Computed values

TiCo<sub>2</sub>Al<sub>3</sub> (P4/mmm), (110) facet, 9.9 Å film; MACE-MPA-0 (machine-learned potential); surface energy 1.90 J/m²
ScFeC<sub>2</sub> (P4/nmm), (100) facet, 9.9 Å film; PBEsol; surface energy 2.35 J/m²
ordered CdS<sub>0.4</sub>Se<sub>0.6</sub> (I-4m2), (100) facet, 4.2 Å film; r2SCAN; surface energy 0.34 J/m²
Cs<sub>3</sub>BP<sub>2</sub> (C2/c), (110) facet, 6.6 Å film; PBEsol; surface energy 0.19 J/m²
Zr3CoNi2Al3 (P-62m), (10-10) surface, 5.9 Å film; r2SCAN; surface energy 2.24 J/m²
Sc3ZnAl2 (P4/mmm), (110) surface, 9.3 Å film; r2SCAN+rVV10 (remark: doubtful: the cells may differ in a second way, such as a distortion that only some of them made, so their differences needn't come from the stated change); surface energy 1.55 J/m²
Ti<sub>3</sub>Co<sub>2</sub>Cu<sub>3</sub> (P-62m), (10-10) facet, 5.6 Å film; PBEsol; surface energy 2.72 J/m²
Sr2AlGeAs (P21/m), (010) surface, 12.8 Å film; PBEsol; surface energy 0.78 J/m²
double perovskite Sc<sub>2</sub>MnNiO<sub>6</sub>, (010) facet, 10.7 Å film; PBEsol (remark: not the ground state); surface energy 1.57 J/m²
TiIrZn<sub>2</sub> (F-43m), (110) facet, 8.6 Å film; r2SCAN+SOC (remark: doubtful: the cells may differ in a second way, such as a distortion that only some of them made, so their differences needn't come from the stated change); surface energy 1.69 J/m²
Mg2Ta2O7 (P-1), (010) surface, 5.1 Å film; MACE-MPA-0 (machine-learned potential); surface energy 0.92 J/m²
MoRu2 (P63/mmc), (0001) surface, 6.5 Å film; LDA; surface energy 2.75 J/m²
MgPt2Si2 (C2/m), (010) surface, 10.3 Å film; PBEsol; surface energy 2.15 J/m²
Zr3ZnO (Cmcm), (110) surface, 12.9 Å film; r2SCAN; surface energy 1.91 J/m²
HfZrGa2 (I-4m2), (100) surface, 9.6 Å film; HSE06 (remark: doubtful: it includes the strain energy of another functional's geometry); surface energy 2.18 J/m²
Zn<sub>2</sub>OS (I-42d), (110) facet, 8.7 Å film; rMS-RPBEl (remark: doubtful: it includes the strain energy of another functional's geometry); surface energy 0.46 J/m²
ScTiNi (Pnma), (001) surface, 3.7 Å film; vdW-DF2 (remark: doubtful: it includes the strain energy of another functional's geometry); surface energy 1.37 J/m²
Ca3InN3 (Cmcm), (001) surface, 7.5 Å film; SevenNet-l3i5 (machine-learned potential); surface energy 0.52 J/m²
Sr<sub>2</sub>PdNiAs<sub>4</sub> (Amm2), (110) facet, 7.8 Å film; HISS (remark: doubtful: it includes the strain energy of another functional's geometry); surface energy 0.69 J/m²
AgZnPO<sub>4</sub> (I-4), (100) facet, 10.2 Å film; r2SCAN; surface energy 0.64 J/m²
InAlTe<sub>3</sub> (P2<sub>1</sub>/c), (010) facet, 8.1 Å film; r2SCAN; surface energy 0.17 J/m²
Mo<sub>2</sub>CoB<sub>2</sub> (Immm), (100) facet, 9.4 Å film; r2SCAN; surface energy 4.06 J/m²
ordered HgS<sub>0.4</sub>Te<sub>0.6</sub> (I-4m2), (100) facet, 8.9 Å film; HSEsol (remark: doubtful: it includes the strain energy of another functional's geometry); surface energy 0.17 J/m²
ordered HgSe<sub>0.4</sub>Te<sub>0.6</sub> (I-4m2), (100) facet, 4.5 Å film; PBEsol+D3(BJ) (remark: doubtful: it includes the strain energy of another functional's geometry); surface energy 0.46 J/m²